First-principles data

HISS run on orthorhombic Ga3AlN2P2 (Amm2) finished: conduction-band effective mass = 0.21 m_e
GGA-PBEsol run on cubic CrSn4 (Im-3m), at the lattice parameters of CrAl4 finished: average DOS within approximately ±0.2 eV of the Fermi level = 0.584 states/eV per atom, degree of spin polarisation around EF = 21.15 %, largest on-site spin moment = 1.344 μ_B
r²SCAN run on tetragonal SrPdGa3 (I4mm) finished: ρ × λ parallel to the c axis = 15.69 10⁻¹⁶ Ω m²
r2SCAN+rVV10 run on trigonal HfTi2Te6 (P-31m), -3% (0001) biaxial strain finished: cell volume per atom = 27.6 A^3/atom
HSE run on rhombohedral MgIn4GaO8 (R3m) finished: cell volume per atom = 12.9 A^3/atom
DFT-LDA run on monoclinic SnGeSi (C2/m), -0.8% (100) biaxial strain (remark: doubtful: the gap is so narrow that the bands may be crossed or inverted) finished: theoretical smallest direct gap = 0.482 eV
HSEsol+SOC run on tetragonal Ti2PdNi3Al2 (P-4m2), sheared by +1.5% between the [001] and [100] axes finished: average DOS within approximately ±0.2 eV of the Fermi level = 0.507 states/eV per atom, strain-induced change in total energy = -0.568 meV atom⁻¹, shearing stress = 0.649 GPa
r2SCAN+SOC run on monoclinic Mg2Sb2Se3SI2 (Cm) finished: energy of mixing ΔE_mix (reference states: MgSbSe2I and MgSbS2I, both in space group C2/m) = 0.177 meV atom⁻¹
GGA-PBEsol run on cubic Fe2Pd (Fd-3m) finished: average DOS within approximately ±0.2 eV of the Fermi level = 0.741 states/eV per atom, degree of spin polarisation around EF = -12.15 %, GH = 96.69 GPa, Young's modulus (Voigt–Reuss–Hill average) = 249.7 GPa, elastic stiffness coefficient c11 = 306.8 GPa, elastic stiffness coefficient c12 = 145.5 GPa
GGA-PBEsol run on Cs2AgBiCl6 double perovskite (Fm-3m), -2.4% biaxial (001) strain at constant perpendicular cell length finished: lowest zone-center optical phonon frequency (negative if imaginary) = -37.42 1/cm, mean electronic dielectric constant ε∞ = 4.681, long-wavelength refractive index n∞ averaged over polarisation directions = 2.163, optical anisotropy Δn (ne − no) = -0.040
GGA-PBEsol run on orthorhombic IrPtSi2 (Pmc2_1) finished: theoretical energy gap = 0.00 eV
GGA-PBEsol run on HgRhF6 (R-3) finished: magnetization M = 0.12 μB/atom
PET-OMAD-S (machine-learned potential) run on Hg2ZnSeTe2 (Imm2) finished: lowest zone-center optical phonon frequency (negative if imaginary) = 15.35 1/cm
r²SCAN run on Rb2ZrCl2I4 (C2/m), +1.5% biaxial strain in the (001) plane finished: cell volume per atom = 39.7 A^3/atom
r²SCAN run on tetragonal SrTiPt2Ga (I-4m2), -1.5% biaxial (001) strain at constant perpendicular cell length finished: average DOS within approximately ±0.2 eV of the Fermi level = 0.903 states/eV per atom, strain-induced change in total energy = 6.532 meV atom⁻¹, direction-averaged in-plane stress σip (positive for tension) = -3.631 GPa
HSE run on rhombohedral Pb2MgSnTe4 (R3m), -1% (11-20) biaxial strain finished: unit cell dimension a = 4.457 Å, c lattice constant = 43.54 Å, density ρ = 7.037 g/cc, nearest-neighbor distance averaged over all atoms = 3.097 Å, d_min(Te–first shell) = 2.971 Å, distance from tellurium to the furthest atom in its first coordination sphere = 3.266 Å
r²SCAN run on Cs2HfBr6 (P-3m1) finished: cell volume per atom = 36.3 A^3/atom
N12 run on trigonal LaAl2SiSn (P3m1) finished: average DOS within approximately ±0.2 eV of the Fermi level = 0.417 states/eV per atom
GGA-PBEsol run on tetragonal Cs2AuCl (P4/mmm) finished: theoretical energy gap = 2.11 eV
GGA-PBEsol run on cubic Ru7Cu (Fm-3m) finished: e-ph coupling constant = 0.928, conduction-electron mean free path at 300 K = 2.636 nm
PET-OMat-S+D3(BJ) (machine-learned potential) run on w-AlN, -1.2% (10-10) biaxial strain finished: strain-induced change in total energy = 3.854 meV atom⁻¹, direction-averaged in-plane stress σip (positive for tension) = -4.948 GPa
HSE run on MgAu2SnTe4 (I-4) finished: conduction-band effective mass = 0.04 m_e
HSE run on LaHfGe (P4/nmm) finished: theoretical energy gap = 0.00 eV
HSE run on rhombohedral In2B2P3Sb (R3m) (remark: doubtful) finished: theoretical energy gap = 0.36 eV
HSE run on monoclinic CaSnP2O8 (C2/m) finished: theoretical energy gap = 5.53 eV
GFN1-xTB (tight binding) run on orthorhombic ordered Si0.5Ge0.25Sn0.25 (Fmm2), under 2 GPa pressure finished: cell volume per atom = 25.3 A^3/atom
r²SCAN run on orthorhombic CdMgSTe (Pmm2), -1.5% (100) biaxial strain finished: strain-induced change in total energy = 3.096 meV atom⁻¹, direction-averaged in-plane stress σip (positive for tension) = -1.141 GPa
r2SCAN+D3(BJ)-ATM run on orthorhombic Ca2ThS4 (Cmmm), uniaxially strained by -3% along [001] finished: theoretical energy gap = 2.69 eV
r²SCAN run on orthorhombic Cs2Li2ZrSe4 (C222) finished: formation energy per atom = -1.55 eV atom⁻¹
r²SCAN run on tetragonal InGe (P4/mmm) finished: average DOS within approximately ±0.2 eV of the Fermi level = 0.466 states/eV per atom, average electron speed at the Fermi level = 12.67 10⁵ m/s
GGA-PBEsol run on MgHgCdS3 (Imm2) finished: transverse elastic wave velocity in the polycrystal = 1.850 km s⁻¹, Debye temperature from elastic constants = 214.8 K
MS1 run on Pb3ZnSn2S6 (C2/m) finished: theoretical energy gap = 0.56 eV